Relaxed structures from a DFT study of Y on Ga's site at the threading screw (c-type) dislocation in GaN (P63mc)

They can include metastable forms and reference structures, such as a clean host or a free molecule. Learned potentials proposed many of the starting structures, and made any amorphous part.

The defect in the dipole's cell (Ga335N336Y, charge +1, net moment 1 μB), relaxed in r2SCAN:
672
Lattice="17.5781 -19.2567 2.5678 20.6375 19.2567 -2.5087 0 0 10.3674" pbc="T T T"
N 15.369 13.312 -1.352
N 16.959 10.543 -1.324
N 23.31 10.567 -1.309
N 24.897 13.329 -1.294
N 20.136 10.554 -1.239
N 18.544 13.314 -1.168
N 21.721 13.326 -1.154
N 23.297 16.092 -0.984
Ga 13.749 8.696 -0.905
Ga 26.52 8.733 -0.903
N 20.118 16.083 -0.928
Ga 15.341 11.454 -0.776
Ga 15.343 5.949 -0.658
Ga 24.908 6.004 -0.703
Ga 16.938 8.705 -0.677
Ga 23.324 8.734 -0.678
Ga 24.926 11.478 -0.738
Ga 20.133 8.717 -0.6
Ga 18.536 11.457 -0.605
Ga 21.73 11.472 -0.595
Ga 18.538 5.965 -0.515
Ga 21.727 5.979 -0.528
Ga 16.939 14.201 -0.54
Ga 23.325 14.221 -0.506
Ga 23.318 3.244 -0.377
Ga 20.131 14.211 -0.444
Ga 16.952 3.213 -0.335
Ga 20.139 3.225 -0.295
N 4.257 3.241 -0.248
Ga 18.527 16.956 -0.21
Ga 21.713 16.963 -0.212
Ga 12.201 0.461 0.016
Ga 15.385 0.466 -0.016
Ga 18.566 0.47 -0.009
Ga 21.737 0.483 -0.011
N 32.836 3.24 0.03
N 7.502 3.23 0.059
N 9.269 0.388 0.232
Ga 2.644 2.289 0.237
Ga 23.376 -2.265 0.363
Ga 5.836 2.286 0.354
Ga 34.483 2.284 0.402
N 28.274 -3.183 0.538
Ga 13.825 -2.284 0.473
N 9.056 5.95 0.504
N 31.231 5.96 0.468
Ga 26.566 -2.261 0.606
N 29.605 3.183 0.625
Ga 31.311 2.273 0.722
N 10.621 8.704 0.704
N 29.656 8.728 0.723
N 29.791 -5.956 0.845
Ga 24.972 -5.025 0.787
N 8.95 -3.147 0.771
N 10.744 3.214 0.807
N 7.431 -5.926 0.912
Ga 12.244 -5.024 0.9
Ga 10.636 -2.244 0.932
Ga 9.056 2.384 0.872
Ga 7.398 5.03 0.874
Ga 32.885 5.035 0.853
N 28.065 5.96 0.904
N 12.224 5.946 0.975
Ga 10.652 -7.77 1.133
Ga 26.564 -7.792 1.09
N 13.791 8.701 1.05
N 26.485 8.729 1.052
Ga 28.139 -5.025 1.212
N 31.346 -3.151 1.247
Ga 8.986 7.775 1.155
N 15.38 11.455 1.178
N 24.899 11.495 1.217
N 5.817 -3.165 1.314
N 26.501 3.168 1.285
Ga 29.709 5.016 1.289
N 15.372 5.923 1.299
N 24.9 5.956 1.251
N 16.96 8.694 1.278
N 23.311 8.722 1.276
N 18.55 11.461 1.348
Ga 9.065 -4.985 1.356
N 13.802 3.138 1.435
Ga 10.585 5.022 1.393
N 18.55 5.936 1.44
N 21.729 5.946 1.427
N 20.136 8.706 1.354
N 21.723 11.48 1.358
N 16.972 14.213 1.413
N 23.309 14.251 1.449
Ga 7.479 -7.77 1.489
Ga 29.736 -7.798 1.471
Ga 12.163 7.783 1.545
Ga 28.115 7.803 1.526
N 20.135 14.234 1.51
N 34.518 -3.174 1.562
N 16.973 3.167 1.622
N 23.335 3.177 1.581
Ga 31.321 -5.044 1.729
Ga 29.691 -2.31 1.743
N 7.168 -0.372 1.662
N 28.199 0.304 1.743
Ga 28.137 2.261 1.748
N 20.153 3.179 1.661
Ga 13.753 10.533 1.667
Ga 26.524 10.566 1.705
N 18.547 16.99 1.744
N 21.717 17 1.742
Ga 5.879 -5.031 1.781
N 4.173 -0.392 1.809
N 29.53 -0.326 1.801
Ga 26.529 5.057 1.776
Ga 15.346 7.781 1.846
Ga 24.929 7.813 1.829
Ga 7.401 -2.253 1.886
N 1.036 -0.412 1.866
N 36.084 -0.415 1.946
N 15.415 0.395 1.939
N 18.588 0.418 1.946
N 21.773 0.421 1.946
N 24.978 0.393 1.902
Ga 13.752 5.026 1.869
Ga 16.945 10.53 1.907
Ga 23.334 10.561 1.921
Ga 15.357 13.265 1.876
Ga 24.932 13.317 1.934
N 32.894 -0.405 1.981
N 12.254 0.291 1.97
Ga 18.541 7.792 1.996
Ga 21.737 7.803 1.99
Ga 20.141 10.543 1.991
Ga 12.231 2.219 2.05
Ga 16.949 5.041 2.093
Ga 20.142 5.051 2.148
Ga 23.336 5.057 2.057
Ga 18.548 13.277 2.061
Ga 21.737 13.3 2.075
Ga 4.256 -2.28 2.191
N 20.205 -2.329 2.246
Ga 32.915 -2.318 2.228
Ga 24.942 2.302 2.229
N 2.626 2.351 2.193
Ga 23.33 16.055 2.243
N 15.416 -16.021 2.317
N 18.622 -16.021 2.257
N 17.015 -2.338 2.267
N 23.405 -2.333 2.322
Ga 8.81 0.343 2.308
Ga 15.38 2.287 2.311
N 5.811 2.38 2.304
Ga 20.138 16.038 2.299
N 13.837 -2.362 2.425
Ga 18.562 2.299 2.383
Ga 21.748 2.307 2.369
N 34.445 2.345 2.362
N 17.009 -13.287 2.505
N 20.218 -13.284 2.512
N 18.612 -5.073 2.476
N 21.809 -5.068 2.526
N 18.611 -10.549 2.604
N 17.011 -7.814 2.624
N 20.213 -7.81 2.612
N 15.418 -5.082 2.576
N 26.628 -2.395 2.581
Ga 2.615 0.462 2.596
Ga 5.726 0.474 2.586
N 13.8 -13.284 2.657
N 23.43 -13.29 2.692
N 15.406 -10.552 2.681
N 21.817 -10.549 2.683
N 25.002 -5.067 2.741
Ga 13.847 -0.461 2.745
Ga 17.003 -0.455 2.688
Ga 26.555 -0.486 2.672
Ga 20.177 -0.448 2.684
Ga 23.361 -0.441 2.694
Ga 34.516 0.452 2.719
Ga 37.676 0.454 2.683
N 31.22 2.366 2.706
Ga 17.032 -16.97 2.814
N 13.812 -7.818 2.788
N 23.412 -7.808 2.755
Ga 31.331 0.475 2.773
N 8.97 2.271 2.828
N 7.426 5.06 2.827
N 32.845 5.065 2.811
N 25.018 -10.553 2.919
N 12.2 -10.541 2.904
N 12.232 -5.093 2.852
N 10.681 -2.422 2.892
N 26.602 -7.802 3.045
Ga 18.61 -3.204 2.966
Ga 21.79 -3.196 3
Ga 4.21 3.212 2.979
Ga 15.428 -14.22 3.132
Ga 18.615 -14.22 3.063
Ga 21.799 -14.221 3.149
N 10.609 -7.773 3.09
Ga 15.442 -3.212 3.058
Ga 10.721 -0.536 3.103
N 9.032 7.765 3.113
Ga 17.019 -11.47 3.236
Ga 20.203 -11.467 3.24
Ga 17.025 -5.963 3.196
Ga 20.202 -5.956 3.175
N 28.203 -5.061 3.168
Ga 24.972 -3.189 3.176
Ga 32.878 3.19 3.25
Ga 15.43 -8.72 3.337
Ga 18.612 -8.715 3.253
Ga 21.793 -8.713 3.322
Ga 23.378 -5.955 3.309
N 9.011 -4.992 3.317
Ga 7.383 3.178 3.272
N 29.638 5.033 3.252
Ga 13.832 -11.465 3.385
Ga 23.385 -11.471 3.404
N 7.433 -7.756 3.446
N 29.783 -7.796 3.427
Ga 13.852 -5.976 3.376
Ga 12.303 -3.242 3.357
N 10.629 4.971 3.354
Ga 24.971 -8.719 3.542
N 12.204 7.752 3.503
N 28.069 7.797 3.483
Ga 12.239 -8.706 3.563
Ga 26.547 -5.964 3.617
N 13.787 10.528 3.623
Ga 10.65 -11.467 3.672
Ga 10.656 -5.935 3.719
N 31.389 -5.057 3.686
N 5.846 -4.981 3.739
N 29.865 -2.361 3.678
N 27.944 2.332 3.715
N 26.453 5.067 3.729
Ga 8.981 5.922 3.729
Ga 31.293 5.948 3.692
N 26.488 10.565 3.66
Ga 28.145 -3.254 3.767
N 7.432 -2.172 3.845
Ga 29.664 3.215 3.85
N 13.797 4.986 3.826
N 15.375 7.765 3.801
N 24.891 7.812 3.782
N 15.359 13.313 3.833
Ga 9.064 -8.695 3.891
Ga 28.147 -8.721 3.885
N 18.548 7.783 3.949
N 21.724 7.793 3.943
Ga 10.571 8.691 3.932
Ga 29.704 8.722 3.95
N 16.957 10.542 3.861
N 20.139 10.549 3.945
N 23.312 10.565 3.874
N 24.898 13.328 3.89
Ga 9.082 -3.166 3.975
N 12.244 2.176 3.995
Ga 10.567 3.135 3.999
N 16.966 5.012 4.047
N 23.304 5.035 4.01
N 18.55 13.3 4.015
N 21.723 13.323 4.03
Ga 29.738 -5.978 4.073
Ga 7.48 -5.931 4.14
N 4.259 -2.234 4.146
N 20.136 5.027 4.102
Ga 28.109 5.977 4.131
N 32.977 -2.307 4.175
N 24.872 2.269 4.183
Ga 12.154 5.928 4.202
N 23.3 16.091 4.199
N 15.383 2.246 4.264
N 18.557 2.264 4.337
N 21.724 2.271 4.323
Ga 13.748 8.694 4.279
Ga 26.521 8.731 4.28
N 20.127 16.077 4.254
Ga 15.337 11.453 4.408
Ga 24.926 11.477 4.445
Ga 31.361 -3.294 4.489
Ga 5.902 -3.177 4.539
N 2.658 0.503 4.548
N 5.857 0.537 4.517
Ga 26.462 3.306 4.517
Ga 15.343 5.948 4.526
Ga 24.908 6.003 4.48
Ga 16.937 8.704 4.508
Ga 23.324 8.732 4.506
Ga 29.808 -0.663 4.6
N 16.977 -0.492 4.643
N 20.157 -0.486 4.638
N 23.313 -0.489 4.647
N 26.409 -0.525 4.628
N 37.695 0.493 4.635
Ga 20.134 8.714 4.584
Ga 18.539 11.449 4.58
Ga 21.731 11.469 4.589
N 13.778 -0.51 4.701
N 34.544 0.5 4.656
Ga 27.854 0.677 4.738
Ga 13.743 3.198 4.657
Ga 18.538 5.964 4.669
Ga 21.729 5.977 4.655
Ga 16.946 14.176 4.651
Ga 20.133 14.207 4.739
Ga 23.326 14.22 4.678
N 17.011 -16.917 4.771
Ga 34.542 -3.257 4.786
N 31.375 0.41 4.766
Ga 16.951 3.212 4.849
Ga 23.317 3.24 4.806
N 18.596 -3.23 4.921
Ga 7.514 -0.403 4.9
N 4.257 3.242 4.936
Ga 20.139 3.225 4.889
N 18.608 -14.175 5.018
N 15.392 -3.235 5.014
N 21.796 -3.228 4.957
Ga 4.27 -0.45 5.043
Ga 18.538 16.95 4.971
Ga 21.717 16.962 4.971
N 15.407 -14.182 5.087
N 21.805 -14.167 5.102
N 20.209 -5.968 5.129
N 24.994 -3.234 5.137
Ga 1.077 -0.462 5.095
Ga 33.005 -0.541 5.11
N 10.469 -0.407 5.084
Ga 24.873 0.5 5.122
N 17.007 -11.444 5.19
N 20.21 -11.439 5.193
N 18.609 -8.706 5.206
N 17.004 -5.97 5.15
Ga 36.122 -0.474 5.178
Ga 12.2 0.461 5.199
Ga 15.384 0.466 5.167
Ga 18.564 0.469 5.174
Ga 21.733 0.481 5.171
N 7.502 3.232 5.243
N 32.835 3.228 5.211
N 13.804 -11.447 5.34
N 15.404 -8.708 5.291
N 21.813 -8.708 5.276
N 13.796 -5.965 5.332
N 23.41 -5.972 5.265
N 12.168 -3.208 5.32
N 23.411 -11.452 5.358
N 9.27 0.389 5.415
Ga 2.643 2.289 5.421
Ga 15.426 -16.057 5.546
Ga 18.611 -16.049 5.486
N 12.199 -8.704 5.519
N 25.01 -8.728 5.499
Ga 17.004 -2.285 5.497
Ga 20.186 -2.281 5.475
Ga 5.836 2.287 5.538
N 10.609 -11.465 5.629
N 26.597 -5.989 5.576
Ga 23.363 -2.271 5.55
Ga 34.481 2.265 5.598
Ga 17.017 -13.302 5.735
Ga 20.199 -13.297 5.741
N 10.591 -5.936 5.678
Ga 18.606 -5.038 5.706
N 28.17 -3.28 5.702
Ga 13.825 -2.285 5.657
N 9.057 5.954 5.689
N 31.231 5.96 5.652
Ga 18.608 -10.546 5.835
N 9.021 -8.7 5.847
N 28.195 -8.732 5.842
Ga 20.201 -7.791 5.843
Ga 15.424 -5.04 5.806
Ga 21.788 -5.035 5.756
Ga 26.526 -2.289 5.805
N 29.588 3.203 5.803
Ga 13.834 -13.304 5.883
Ga 23.38 -13.305 5.919
Ga 15.425 -10.549 5.911
Ga 21.793 -10.547 5.913
Ga 17.017 -7.794 5.855
Ga 31.297 2.331 5.914
N 10.622 8.713 5.889
N 29.656 8.729 5.907
Ga 13.833 -7.792 6.018
Ga 23.383 -7.796 5.985
N 29.778 -5.964 6.032
Ga 24.962 -5.038 5.97
N 8.951 -3.147 5.954
N 10.745 3.216 5.991
Ga 32.886 5.037 6.046
Ga 24.976 -10.563 6.148
Ga 12.24 -10.545 6.131
N 7.432 -5.926 6.096
Ga 12.243 -5.024 6.084
Ga 10.636 -2.244 6.116
Ga 9.057 2.385 6.056
Ga 7.399 5.032 6.058
N 28.06 5.966 6.087
N 12.224 5.95 6.159
N 13.791 8.708 6.235
N 26.483 8.733 6.235
Ga 10.651 -7.77 6.316
Ga 26.554 -7.808 6.277
Ga 8.988 7.78 6.339
Ga 28.109 -5.07 6.413
N 31.3 -3.144 6.436
N 24.893 5.965 6.434
N 15.376 11.472 6.363
N 24.898 11.497 6.401
Ga 9.065 -4.985 6.54
N 5.819 -3.165 6.498
N 29.272 -0.444 6.524
N 26.476 3.191 6.462
Ga 29.706 5.035 6.484
N 15.371 5.926 6.483
N 16.957 8.701 6.462
N 20.133 8.71 6.538
N 23.308 8.726 6.459
N 18.547 11.469 6.533
N 21.721 11.482 6.542
N 13.802 3.14 6.618
Ga 10.585 5.024 6.577
N 18.547 5.94 6.623
N 21.724 5.952 6.609
N 16.966 14.233 6.604
N 23.308 14.252 6.633
Ga 7.479 -7.77 6.672
Ga 29.734 -7.805 6.654
N 34.546 -3.219 6.742
Ga 12.164 7.788 6.729
Ga 28.113 7.808 6.711
N 20.134 14.236 6.693
Ga 29.561 -2.367 6.815
N 7.17 -0.371 6.845
N 28.051 0.347 6.774
N 16.971 3.168 6.806
N 20.148 3.182 6.844
N 23.322 3.188 6.762
Ga 31.306 -5.043 6.923
Ga 28.12 2.318 6.938
Ga 13.753 10.542 6.852
Ga 26.523 10.568 6.889
N 18.548 16.993 6.926
N 21.716 17 6.926
Ga 5.88 -5.032 6.965
N 33.049 -0.487 7.03
N 1.047 -0.413 7.048
N 4.177 -0.392 6.993
Ga 26.519 5.071 6.967
Ga 15.344 7.785 7.03
Ga 24.925 7.819 7.014
Ga 7.402 -2.253 7.07
N 36.117 -0.421 7.132
N 15.413 0.395 7.123
N 18.584 0.419 7.13
N 21.76 0.426 7.128
N 24.932 0.419 7.079
Ga 13.752 5.028 7.052
Ga 16.941 10.539 7.09
Ga 23.332 10.563 7.105
Ga 15.349 13.287 7.061
Ga 24.931 13.318 7.118
N 12.254 0.292 7.154
Ga 12.231 2.22 7.234
Ga 23.33 5.065 7.241
Ga 18.539 7.796 7.18
Ga 21.734 7.808 7.174
Ga 20.137 10.548 7.176
Ga 18.541 13.288 7.247
Ga 16.947 5.043 7.276
Ga 20.139 5.054 7.332
Ga 21.735 13.302 7.259
N 18.62 -16.021 7.441
Ga 4.258 -2.281 7.374
N 20.205 -2.328 7.431
Ga 32.964 -2.349 7.389
Ga 24.925 2.321 7.415
N 2.627 2.352 7.377
Ga 23.329 16.056 7.426
N 15.408 -16.027 7.504
N 17.015 -2.338 7.451
N 23.406 -2.325 7.509
Ga 8.812 0.344 7.491
Ga 15.379 2.288 7.494
N 5.812 2.381 7.487
Ga 20.135 16.039 7.483
N 13.837 -2.362 7.609
Ga 18.559 2.3 7.567
Ga 21.742 2.311 7.553
N 34.444 2.325 7.555
N 17.007 -13.289 7.689
N 20.218 -13.284 7.696
N 18.613 -5.073 7.66
N 21.812 -5.066 7.711
N 13.798 -13.288 7.839
N 18.611 -10.55 7.788
N 17.011 -7.815 7.808
N 20.214 -7.809 7.797
N 15.418 -5.082 7.759
N 26.63 -2.343 7.77
Ga 26.492 -0.448 7.849
Y 31.094 0.152 7.838
Ga 2.62 0.462 7.78
Ga 5.728 0.474 7.769
N 23.432 -13.286 7.877
N 15.406 -10.553 7.865
N 21.819 -10.546 7.868
N 23.416 -7.801 7.94
N 25.011 -5.052 7.925
Ga 13.846 -0.46 7.929
Ga 17.001 -0.454 7.872
Ga 20.17 -0.447 7.868
Ga 23.341 -0.434 7.882
Ga 34.527 0.422 7.896
Ga 37.691 0.454 7.867
N 31.204 2.363 7.881
Ga 17.03 -16.972 7.998
N 13.812 -7.818 7.972
N 12.232 -5.093 8.036
N 8.971 2.272 8.011
N 7.427 5.062 8.011
N 32.85 5.059 7.997
N 12.2 -10.541 8.087
N 25.023 -10.543 8.105
N 10.681 -2.422 8.075
Ga 18.614 -14.22 8.247
N 26.612 -7.775 8.234
Ga 15.442 -3.212 8.241
Ga 18.61 -3.204 8.15
Ga 21.793 -3.194 8.185
Ga 4.211 3.213 8.162
Ga 15.426 -14.224 8.316
Ga 21.8 -14.219 8.333
N 10.61 -7.773 8.274
Ga 10.721 -0.536 8.287
N 9.034 7.768 8.296
Ga 17.019 -11.471 8.42
Ga 20.205 -11.466 8.424
Ga 18.613 -8.714 8.436
Ga 17.025 -5.963 8.38
Ga 20.205 -5.955 8.359
N 28.224 -4.987 8.376
Ga 24.988 -3.174 8.364
Ga 32.854 3.17 8.436
N 29.635 5.044 8.442
Ga 15.431 -8.721 8.52
Ga 21.797 -8.71 8.506
Ga 23.386 -5.947 8.493
N 9.011 -4.992 8.501
Ga 12.303 -3.242 8.541
Ga 7.384 3.18 8.455
N 10.63 4.972 8.538
Ga 13.832 -11.466 8.57
Ga 23.389 -11.466 8.588
N 7.433 -7.755 8.63
N 29.785 -7.776 8.612
Ga 13.852 -5.976 8.56
Ga 12.239 -8.705 8.747
Ga 24.979 -8.705 8.727
N 12.205 7.755 8.686
N 28.068 7.801 8.667
Ga 26.565 -5.926 8.808
N 29.943 -2.133 8.81
N 13.789 10.532 8.807
N 26.487 10.567 8.844
Ga 10.651 -11.465 8.857
Ga 10.656 -5.935 8.902
N 5.845 -4.981 8.923
N 31.387 -5.008 8.877
N 27.942 2.351 8.867
N 26.451 5.071 8.918
Ga 8.982 5.924 8.913
Ga 31.296 5.947 8.876
Ga 28.247 -3.144 8.967
N 7.432 -2.172 9.029
Ga 29.673 3.216 9.033
N 13.797 4.987 9.009
N 15.375 7.767 8.985
N 24.89 7.814 8.967
Ga 9.064 -8.694 9.075
Ga 28.151 -8.709 9.069
N 18.548 7.784 9.133
N 21.722 7.797 9.127
Ga 10.572 8.695 9.115
Ga 29.705 8.721 9.133
Ga 9.082 -3.166 9.159
N 12.244 2.177 9.179
Ga 10.568 3.136 9.182
N 16.966 5.013 9.23
N 23.301 5.04 9.194
Ga 29.746 -5.954 9.259
Ga 7.48 -5.93 9.323
N 4.258 -2.234 9.33
N 20.136 5.028 9.285
Ga 28.107 5.98 9.317
N 32.976 -2.233 9.358
N 15.384 2.247 9.448
N 24.871 2.284 9.367
Ga 12.155 5.93 9.386
N 18.558 2.264 9.521
N 21.725 2.274 9.507
Ga 31.348 -3.213 9.649
Ga 5.901 -3.177 9.723
N 2.659 0.502 9.732
N 5.857 0.536 9.701
Ga 26.476 3.297 9.697
N 16.978 -0.492 9.827
N 20.16 -0.484 9.822
N 23.321 -0.479 9.836
N 26.436 -0.455 9.814
N 37.699 0.495 9.82
Ga 27.969 0.649 9.843
Ga 13.744 3.199 9.841
N 13.779 -0.51 9.885
N 34.546 0.497 9.861
N 17.014 -16.918 9.954
Ga 34.526 -3.222 9.973
N 18.6 -3.229 10.105
N 21.806 -3.224 10.141
Ga 7.514 -0.404 10.084
N 31.44 0.561 10.06
N 18.609 -14.174 10.201
N 15.393 -3.234 10.197
Ga 4.27 -0.45 10.227
Ga 29.883 -0.487 10.204
N 15.407 -14.185 10.27
N 21.807 -14.165 10.286
N 17.006 -5.97 10.334
N 20.213 -5.966 10.313
N 25.023 -3.215 10.323
Ga 1.078 -0.462 10.279
N 10.469 -0.407 10.268
Ga 24.889 0.514 10.306
N 17.008 -11.444 10.374
N 20.211 -11.438 10.376
N 18.611 -8.705 10.389
N 23.421 -5.963 10.449
Ga 32.984 -0.461 10.377
Ga 36.128 -0.474 10.357
N 13.805 -11.449 10.524
N 23.414 -11.448 10.542
N 15.405 -8.708 10.474
N 21.817 -8.704 10.459
N 13.797 -5.965 10.516
N 12.168 -3.208 10.504
Ga 15.422 -16.062 10.727
Ga 18.612 -16.048 10.669
N 12.2 -8.704 10.703
N 25.018 -8.716 10.682
Ga 17.006 -2.285 10.68
Ga 20.191 -2.28 10.658
N 10.61 -11.464 10.813
N 26.62 -5.958 10.762
Ga 17.016 -13.303 10.918
Ga 20.2 -13.295 10.925
N 10.592 -5.936 10.862
Ga 18.608 -5.037 10.889
Ga 21.793 -5.032 10.939
Ga 18.609 -10.546 11.018
N 9.021 -8.7 11.031
N 28.199 -8.726 11.025
Ga 17.018 -7.793 11.039
Ga 20.203 -7.79 11.026
Ga 15.425 -5.04 10.99
Ga 13.834 -13.307 11.068
Ga 23.381 -13.302 11.103
Ga 15.425 -10.549 11.095
Ga 21.795 -10.545 11.097
Ga 13.833 -7.792 11.202
Ga 23.388 -7.79 11.168
Ga 24.979 -10.557 11.331
Ga 12.241 -10.545 11.315
